DFT results

GGA-PBEsol predicts that the (001) surface of InBi (space group P4/nmm, No. 129) (9.8 Å thick film) has a WF of 4.4 eV.

GGA-PBEsol gives the (11-20) surface of Zr<sub>2</sub>IrAuSn<sub>2</sub> (space group R3m, No. 160) (9.0 Å thick film) a WF of 4.2 eV.

GGA-PBEsol gives the (10-10) surface of PtCdAl2 (space group P-3m1) (3.6 Å film) a WF of 3.5 eV.

GGA-PBEsol predicts that the (001) surface of Zr2Ag (space group I4/mmm) (17.9 Å film) has a WF of 3.8 eV.

GGA-PBEsol predicts that the (11-20) surface of Fe2SeTe (space group P-6m2) (7.8 Å film) has a WF of 4.5 eV.

LDA gives the (100) surface of Zr<sub>2</sub>N (space group P4<sub>2</sub>/mnm, No. 136) (8.1 Å thick film) a WF of 2.8 eV.

GGA-PBEsol gives the (010) surface of Ta<sub>3</sub>CN<sub>2</sub> (space group Cm, No. 8) (4.4 Å thick film) a WF of 4.2 eV.

GGA-PBE gives the (100) surface of Nb<sub>2</sub>W<sub>3</sub>Mo<sub>2</sub> (space group C2/m, No. 12) (14.8 Å thick film) a WF of 3.4 eV.

BLYP gives the (010) surface of NbW (space group Cmmm, No. 65) (11.4 Å thick film) a WF of 3.8 eV.

LDA predicts that a (110) film of Au2Al (about 9 Å thick, with Be for the outermost Al) has a WF of 5.2 eV.

GGA-PBEsol predicts that the (100) surface of SrAg<sub>2</sub>As<sub>2</sub> (space group P4/nmm, No. 129) (11.0 Å thick film) has a WF of 4.1 eV.

GGA-PBE predicts that a (001)-oriented slab of MnB (≈8 Å thick, Mn → Co substitution at the outermost Mn sites) has a WF of 5.0 eV.